Within LAK, Hf3Pd3BiSb2 in No. 189 is found to have a theoretical band gap of 0.00 eV.
Cd2Zn4S2Te3Se in No. 8 was studied in r2SCANh, where its theoretical band gap equals 1.65 eV.
Within HISS+SOC, Al4GaP3As2 in No. 8 is found to have a theoretical smallest direct gap of 2.186 eV.
Within HISS, a (10-10) slab of Sr2MgS3 in No. 164 (7.0 Å film) is found to have an electron affinity of 2.27 eV.